DFT results

compound & symmetry & system & method & remark & result \\
\hline
InGaZnO$_{4}$ in a low-density amorphous state at 5.24 g/cm³ & - & O atom (bonded to 2 Ga and 1 Zn at 1.88 to 2.00 Å), no defects, quench #3 & LAK on r2SCAN geometries & such values missed their lab check; a learned potential made the glass & nuclear quadrupole coupling constant C_Q of ¹⁷O 5.08 MHz \\
fluorite-type PtGa$_{2}$ & Fm-3m & - & r2SCAN+SOC + Boltzmann transport & the same calculation in r2SCAN missed its lab check; the phonons aren't converged & EMFP at 295 K (ρλ product / phonon-limited resistivity) 7.28 nm; current-weighted electron mean free path at 295 K 7.66 nm \\